We ran r2SCAN on Ir2HfSi (Cmcm, orthorhombic) and found that its interband contribution to ε2 at 0.5 eV is 57, its interband contribution to ε2 at 0.75 eV is 38, its interband contribution to ε2 at 1 eV is 33, its interband contribution to ε2 at 1.25 eV is 25, its interband contribution to ε2 at 1.5 eV is 19 and its interband contribution to ε2 at 2 eV is 16.

We ran r2SCAN+rVV10 on Y8Si3AsTe4 (R-3m, rhombohedral) and found that its interband contribution to ε2 at 0.5 eV is 0.44, its interband contribution to ε2 at 0.75 eV is 1.1, its interband contribution to ε2 at 1 eV is 3.4, its interband contribution to ε2 at 1.25 eV is 9.3, its interband contribution to ε2 at 1.5 eV is 12 and its interband contribution to ε2 at 2 eV is 11.

When ZrNiB4 (Pbam, orthorhombic) is calculated with r2SCAN, the interband contribution to ε2 at 3 eV is 12 and the interband contribution to ε2 at 5 eV is 10.

We ran r2SCAN on TiW (I4/mmm, tetragonal) and found that its interband contribution to ε2 at 0.5 eV is 106, its interband contribution to ε2 at 0.75 eV is 76, its interband contribution to ε2 at 1 eV is 52, its interband contribution to ε2 at 1.25 eV is 29, its interband contribution to ε2 at 1.5 eV is 20 and its interband contribution to ε2 at 2 eV is 17.

We ran r2SCAN on Hf3ZrNi2 (Cmcm) and found that its interband contribution to ε2 at 0.5 eV is 131, its interband contribution to ε2 at 0.75 eV is 95, its interband contribution to ε2 at 1 eV is 56, its interband contribution to ε2 at 1.25 eV is 45, its interband contribution to ε2 at 1.5 eV is 33 and its interband contribution to ε2 at 2 eV is 22.

When TiIrPtGa (I-4m2, tetragonal) is calculated with r2SCAN, the interband contribution to ε2 at 0.5 eV is 44, the interband contribution to ε2 at 0.75 eV is 32, the interband contribution to ε2 at 1 eV is 30, the interband contribution to ε2 at 1.25 eV is 32, the interband contribution to ε2 at 1.5 eV is 25 and the interband contribution to ε2 at 2 eV is 22.

When SrMgCuGe2 (I-4m2, tetragonal) is calculated with r2SCAN, the interband contribution to ε2 at 0.5 eV is 8.9, the interband contribution to ε2 at 0.75 eV is 9.3, the interband contribution to ε2 at 1 eV is 11, the interband contribution to ε2 at 1.25 eV is 9.5, the interband contribution to ε2 at 1.5 eV is 14 and the interband contribution to ε2 at 2 eV is 14.

We ran r2SCAN on AgV4S8 (F-43m, cubic) and found that its interband contribution to ε2 at 3 eV is 8.2 and its interband contribution to ε2 at 5 eV is 7.9.

We ran r2SCAN on Lu2CoB6 (Pbam, orthorhombic) and found that its interband contribution to ε2 at 0.5 eV is 37, its interband contribution to ε2 at 0.75 eV is 26, its interband contribution to ε2 at 1 eV is 18, its interband contribution to ε2 at 1.25 eV is 20, its interband contribution to ε2 at 1.5 eV is 16 and its interband contribution to ε2 at 2 eV is 16.

When MgZr3N (C2/m, monoclinic) is calculated with r2SCAN, the interband contribution to ε2 at 0.5 eV is 46, the interband contribution to ε2 at 0.75 eV is 39, the interband contribution to ε2 at 1 eV is 32, the interband contribution to ε2 at 1.25 eV is 29, the interband contribution to ε2 at 1.5 eV is 23 and the interband contribution to ε2 at 2 eV is 20.

When HfTaMnFe (F-43m, cubic) is calculated with r2SCAN, the interband contribution to ε2 at 0.5 eV is 45, the interband contribution to ε2 at 0.75 eV is 23, the interband contribution to ε2 at 1 eV is 19, the interband contribution to ε2 at 1.25 eV is 19, the interband contribution to ε2 at 1.5 eV is 25 and the interband contribution to ε2 at 2 eV is 25.

When Au3AlSn (C2/m, monoclinic) is calculated with r2SCAN, the interband contribution to ε2 at 0.5 eV is 110, the interband contribution to ε2 at 0.75 eV is 74, the interband contribution to ε2 at 1 eV is 51, the interband contribution to ε2 at 1.25 eV is 37, the interband contribution to ε2 at 1.5 eV is 29 and the interband contribution to ε2 at 2 eV is 16.

We ran r2SCAN on Ba4Pa3VO12 (Im-3m) and found that its interband contribution to ε2 at 0.5 eV is 0.08, its interband contribution to ε2 at 0.75 eV is 0.28, its interband contribution to ε2 at 1 eV is 0.29, its interband contribution to ε2 at 1.25 eV is 0.04, its interband contribution to ε2 at 1.5 eV is 0.53 and its interband contribution to ε2 at 2 eV is 2.2.

When Sc2Pd3Ga (P-3m1, trigonal) is calculated with r2SCAN, the interband contribution to ε2 at 3 eV is 7.4 and the interband contribution to ε2 at 5 eV is 12.

We ran r2SCAN+rVV10 on Y5CTe5 (C2/m, monoclinic) and found that its interband contribution to ε2 at 0.5 eV is 2.4, its interband contribution to ε2 at 0.75 eV is 0.93, its interband contribution to ε2 at 1 eV is 0.34, its interband contribution to ε2 at 1.25 eV is 0.29, its interband contribution to ε2 at 1.5 eV is 1.2 and its interband contribution to ε2 at 2 eV is 5.5.

We ran r2SCAN on Ca2PtP (Amm2) and found that its interband contribution to ε2 at 0.5 eV is 21, its interband contribution to ε2 at 0.75 eV is 12, its interband contribution to ε2 at 1 eV is 11, its interband contribution to ε2 at 1.25 eV is 5.7, its interband contribution to ε2 at 1.5 eV is 4.9 and its interband contribution to ε2 at 2 eV is 12.

When Mg6Au5 (Immm, orthorhombic) is calculated with r2SCAN, the interband contribution to ε2 at 3 eV is 4.0 and the interband contribution to ε2 at 5 eV is 3.6.

When CaFeAl3 (Pm-3m, cubic) is calculated with r2SCAN, the interband contribution to ε2 at 0.5 eV is 11, the interband contribution to ε2 at 0.75 eV is 7.8, the interband contribution to ε2 at 1 eV is 6.4, the interband contribution to ε2 at 1.25 eV is 5.6, the interband contribution to ε2 at 1.5 eV is 8.2 and the interband contribution to ε2 at 2 eV is 14.

When Ba2AgAu6Sn (C2/m) is calculated with r2SCAN, the interband contribution to ε2 at 3 eV is 6.2 and the interband contribution to ε2 at 5 eV is 4.7.

When ZrCoRhAl (F-43m, cubic) is calculated with r2SCAN, the interband contribution to ε2 at 3 eV is 15 and the interband contribution to ε2 at 5 eV is 12.

We ran r2SCAN on BaCuN (P42/mmc, tetragonal) and found that its interband contribution to ε2 at 0.5 eV is 1.9, its interband contribution to ε2 at 0.75 eV is 2.3, its interband contribution to ε2 at 1 eV is 2.8, its interband contribution to ε2 at 1.25 eV is 3.9, its interband contribution to ε2 at 1.5 eV is 3.7 and its interband contribution to ε2 at 2 eV is 6.3.

We ran r2SCAN on Sc6AsTe3Se2 (C2/m, monoclinic) and found that its interband contribution to ε2 at 0.5 eV is 42, its interband contribution to ε2 at 0.75 eV is 12, its interband contribution to ε2 at 1 eV is 7.1, its interband contribution to ε2 at 1.25 eV is 13, its interband contribution to ε2 at 1.5 eV is 14 and its interband contribution to ε2 at 2 eV is 5.5.

We ran r2SCAN on Ta4Sn (C2/m, monoclinic) and found that its interband contribution to ε2 at 0.5 eV is 69, its interband contribution to ε2 at 0.75 eV is 60, its interband contribution to ε2 at 1 eV is 42, its interband contribution to ε2 at 1.25 eV is 36, its interband contribution to ε2 at 1.5 eV is 31 and its interband contribution to ε2 at 2 eV is 27.

When Th2OsPt3Si4 (P-4m2) is calculated with r2SCAN, the interband contribution to ε2 at 0.5 eV is 34, the interband contribution to ε2 at 0.75 eV is 15, the interband contribution to ε2 at 1 eV is 12, the interband contribution to ε2 at 1.25 eV is 15, the interband contribution to ε2 at 1.5 eV is 15 and the interband contribution to ε2 at 2 eV is 21.